| Crystal | Space group | Case | Theory | Work function [eV] |
|---|---|---|---|---|
| Ta8Sn(100) slab | I4/mmm, tetragonal | 9.8 Å film | HSE06 | 4.0 |
| YAgAl4Ge2(11-20) slab | R-3m, rhombohedral | 4.2 Å film | r2SCAN | 4.3 |
| BaRh2Zn | R3m | (11-20) surface, 6.6 Å film | HSE06 | 3.0 |
| Pd3AgTe(010) slab | P2_1/m, monoclinic | 4.7 Å film | PBEsol | 4.6 |
| Ni4Al(001) slab | Imma, orthorhombic | 17.8 Å film | PBEsol | 4.4 |
| Ca6PdAu5(010) slab | Cmmm, orthorhombic | 7.5 Å film | r2SCAN | 2.9 |
| MgScIr2Ga2(11-20) slab | P-3m1, trigonal | 6.5 Å film | optB88-vdW | 4.3 |
| BaPb3(0001) slab | R-3m, rhombohedral | 22.6 Å film | r2SCAN+rVV10 | 3.1 |
| MgW4Ir5(110) slab | P4/mmm, tetragonal | 7.9 Å film | r2SCAN+D3(BJ) | 4.9 |
| MoAl2(001) slab | Cmcm, orthorhombic | 7.3 Å film | PBEsol | 4.4 |
| SrPd2P4 | - | (100) film, about 10 Å thick (on the ordered crystal's own axes), with Sb for the outermost P | vdW-DF-cx | 3.9 |
| Mg4YPt2(001) slab | P4_2/mnm, tetragonal | 4.4 Å film | PBEsol | 3.7 |
| Ag4Cu(001) slab | P4/nmm, tetragonal | 19.1 Å film | AM05 | 4.1 |
| MgRuCoSi(110) slab | F-43m, cubic | 8.2 Å film | r2SCAN | 4.2 |
| SrCaAu2Sn2(11-20) slab | P-3m1, trigonal | 9.6 Å film | HSE06 | 3.9 |
| Ta2WGe3Si3(001) slab | C2, monoclinic | 13.2 Å film | r2SCAN | 4.2 |